orthorhombic LaMg2I7 [Cmcm]; DFT (r2SCAN); CBM effective mass 1.17 m_e
1T-Lu2CCl2 [P-3m1]; r2SCAN+rVV10; CBM effective mass 0.46 m_e
AlOI [Pmmn]; r2SCAN+D4; CBM effective mass 0.75 m_e
tetragonal SrCaPb2S4 [P4/nmm]; DFT (r2SCAN); CBM effective mass 0.31 m_e
double perovskite BYNO; DFT (r2SCAN); CBM effective mass 0.76 m_e
cubic La2CuFeO6 [Fm-3m]; r2SCAN+U; CBM effective mass 0.82 m_e
NaZn3BO5 [P1]; DFT (r2SCAN); CBM effective mass 0.35 m_e
Ba2MnS3 [Pnma]; r2SCAN+rVV10; CBM effective mass 0.63 m_e
LiBiOS [P4/nmm]; r2SCAN+rVV10; CBM effective mass 0.20 m_e
monoclinic PbSi2O6 [C2]; DFT (r2SCAN); CBM effective mass 0.76 m_e
2H-LiNbS2; DFT (r2SCAN); CBM effective mass 0.60 m_e
tetragonal GeSiO4 [P-42_1m]; DFT (r2SCAN); CBM effective mass 0.54 m_e
Li2Mg2O3 [P-3m1]; DFT (r2SCAN); CBM effective mass 0.48 m_e
tetragonal zirconium oxysulfide; DFT (r2SCAN); CBM effective mass 0.43 m_e
Zn3In2Te6 [R3]; DFT (r2SCAN); CBM effective mass 0.17 m_e
SrBi2Ta2O9 [I4/mmm]; DFT (r2SCAN); CBM effective mass 0.50 m_e
gamma-palladium(II) chloride [P2_1/c]; r2SCAN+rVV10; CBM effective mass 0.70 m_e
PdGa2Cl6 [Fm-3m]; r2SCAN+rVV10; CBM effective mass 0.57 m_e
rhombohedral VBr3 (vanadium(III) bromide) [R-3]; r2SCAN+rVV10; CBM effective mass 10.23 m_e
Ca3SbN [P63/mmc]; r2SCAN, without spin-orbit coupling; CBM effective mass 0.46 m_e
orthorhombic Cs3AuCN2 [Pmmm]; r2SCAN+rVV10; CBM effective mass 0.60 m_e
orthorhombic ZnBe2I4Cl2 [Ibam]; r2SCAN+rVV10; CBM effective mass 1.18 m_e
orthorhombic Tl2TiO3 [Cmcm]; DFT (r2SCAN); CBM effective mass 0.54 m_e
rhombohedral BP (boron phosphide) [R3m]; DFT (r2SCAN); CBM effective mass 0.33 m_e; vs expt.: BP (zincblende, F-43m): electron mass = 0.67 m_e (300 K)